tetragonal magnesium gallium tin arsenide MgGa2SnAs4 (I-42m) | PBEsol | m_e* 0.03 m₀
cubic Ni-V compound NiV (Pm-3m), cell parameters taken from MoV | LDA | density of states N(E) averaged over approximately E_F ± 0.2 eV 1.948 states/eV per atom | mean Fermi velocity ⟨v_F⟩ 2.417 10⁵ m/s | electron spin polarization in an energy window around E_F 11.95 % | highest spin moment of any atom 0.813 μB
monoclinic BAl2N3 (Cc) | PET-OMat-S (machine-learned potential) | atomic volume 9 A^3/atom
Al6SbAs5 (Cm) | optB86b-vdW (remark: doubtful: it includes the strain energy of another functional's geometry) | formation enthalpy -0.2 eV/atom
tetragonal Ti-Mo-Au compound TiMoAu (P4/nmm) | LDA | atomic volume 16 A^3/atom
tetragonal CdZn2STe2 (I-4m2), [001] axis strained uniaxially by +3% | MACE-MPA-0 (machine-learned potential) | energy difference ΔE with respect to the unstrained lattice 2.540 meV/atom | applied uniaxial stress (σ > 0 for tension) 1.000 GPa
tetragonal ZrTiCo2Cu2In2 (P-4m2), +0.8% (110) biaxial strain | HSE06 | density of states N(E) averaged over approximately E_F ± 0.2 eV 0.691 states/eV per atom | energy difference ΔE with respect to the unstrained lattice 0.793 meV/atom | average in-plane normal stress (+ tensile, − compressive) 1.085 GPa
tetragonal beryllium magnesium cadmium selenide Be2MgCdSe4 (I-4) | HSE06+BSE | 589 nm refractive index with excitonic contributions included 2.679
In4Se3S (R3m), at 1.5 GPa | r²SCAN+D3(BJ) | unit-cell edge length a 3.945 Å | c 48.76 Å | theoretical density 5.519 g/cm^3 | mean NN distance 2.597 Å | shortest bond length from S to its first coordination sphere 2.534 Å | maximum first-shell bond length around sulfur 2.534 Å
monoclinic Rh4As4Te3S (Cm), cell parameters taken from Rh4As4Se3S | r²SCAN+D3(BJ)-ATM | density of states N(E) averaged over approximately E_F ± 0.4 eV 0.085 states/eV per atom
rhombohedral Sb2S2Se (R-3m), pressure: 1.5 GPa | r²SCAN+rVV10 | atomic volume 24 A^3/atom
tetragonal W-Pt-Ag compound WPtAg (P4/nmm), -1.2% (001) biaxial strain | r²SCAN+D3(BJ)-ATM+SOC | atomic volume 16 A^3/atom
hexagonal lanthanum palladium tin arsenide La2Pd2SnAs (P-6m2) | PBEsol | formation enthalpy -1.0 eV/atom
rhombohedral Sn4SiGe5 (R3m) | GFN1-xTB (tight binding) | minimum optical phonon frequency ω_min at the Γ point (imaginary modes negative) 22.28 cm^-1
rhombohedral Ga7P3As2Sb2 (R3m) | mBEEF (remark: doubtful: it includes the strain energy of another functional's geometry) | formation enthalpy -0.3 eV/atom
orthorhombic Ta-V-Ni compound TaVNi6 (Cmmm), +3% uniaxial deformation along [100], cell otherwise fixed | PET-OMAD-S (machine-learned potential) | energy difference ΔE with respect to the unstrained lattice 11.10 meV/atom | applied uniaxial stress (σ > 0 for tension) 10.04 GPa
AgLiHgSiS4 (I-4) | Hartree-Fock+SOC | minimum optical phonon frequency ω_min at the Γ point (imaginary modes negative) 45.73 cm^-1
trigonal calcium manganese iodide Ca2MnI6 (P-31m) | r2SCAN (remark: doubtful: it includes the strain energy of another functional's geometry) | formation enthalpy -1.7 eV/atom
tetragonal Sr2SH2 (I4/mmm) | r2SCAN (remark: doubtful) | direction-averaged hole mass m_h (harmonic mean) 1.251 m₀
AgCuAl2Te4 (I-42m) | optB88-vdW | atomic volume 30 A^3/atom
Ba4P2FBr (P2/m) | r2SCAN | atomic volume 34 A^3/atom
MgHgSe2 (I-42d), +2% uniaxial strain along [001], other dimensions held | LDA | energy difference ΔE with respect to the unstrained lattice 2.264 meV/atom | applied uniaxial stress (σ > 0 for tension) 1.338 GPa
Li2AgAsS4 (I-42m) | PBEsol+D3(BJ) | formation enthalpy -0.6 eV/atom
orthorhombic Hg2ZnSSe2 (Imm2), cell parameters taken from Cd2ZnSSe2 | HISS+SOC | calculated min. direct gap 0.948 eV